{"compound": "amorphous SiO2 (4.1 F nm⁻²)", "system": "ligand transfer F* + SiCl(CH3)3 → Cl* + SiF(CH3)3, which hands Cl to a top Si atom (originally bonded to 3 O and 1 F), 1.45 nm² cell", "method": "HSE06-D3(BJ)//r²SCAN+rVV10", "remark": "not checked against measurements; one patch of a glass that a learned potential made; the surface is metastable, as it has a lower form", "adsorption energy before reaction (negative if bound) [eV]": -0.49, "energy of reaction between the separated reactants and the separated products [eV]": 0.17, "energy of reaction from the isolated reactants to the adsorbed products, without desorption [eV]": -0.06, "product desorption energy [eV]": 0.23}